DFT results

Rh2CdCu3 (Cmmm) was studied in DFT (r2SCAN), where its volume equals 13.5 Å³/atom.
Within DFT (LDA), ZrPt2S2Se4 (P3m1) is found to have a density of states within about 0.2 eV of the Fermi level of 0.160 states/eV per atom.
Gd3ZrO (P-4m2) was studied in DFT (r2SCAN), where its formation energy equals -1.12 eV/atom.
Within BLYP, SnGe4SiN8 (R3m) (remark: doubtful: it includes the strain energy of another functional's geometry) is found to have a formation energy of 0.29 eV/atom.
Al4P3As (P3m1) was studied in DFT (PBEsol), where its static dielectric constant equals 10.9.
Within DFT (r2SCAN), wurtzite SiC ([1-100] axis strained uniaxially by -0.8%) is found to have a lattice constant a of 3.057 Å, a lattice constant c of 5.050 Å, a density of 3.242 g/cm³, a mean distance to the nearest neighbour of 1.874 Å, a shortest distance from C to its first shell of neighbours of 1.874 Å and a longest distance from C to its first shell of neighbours of 1.896 Å. As measured, unstrained SiC (2H (wurtzite), P63mc) has a = 3.08, c = 5.05 Å. As measured, unstrained SiC (2H wurtzite, P63mc) has a density of 3.2 g/cm³ (single crystal, X-ray density, X-ray diffraction).
BaSr3Te2Br4 (Pm) was studied in r2SCAN+D3(BJ), where its hole mass (harmonic mean over directions) equals 0.811 m_e, its highest zone-centre vibration of the computed cell equals 155.2 cm⁻¹ and its energy of mixing from Sr2TeBr2 and Ba2TeBr2 in the R-3m structure equals 4.083 meV/atom.
Within DFT (r2SCAN), Cu2Al2SeS3 (C2) (+2% strain along [010], no Poisson relaxation) is found to have a computed smallest direct gap of 1.915 eV.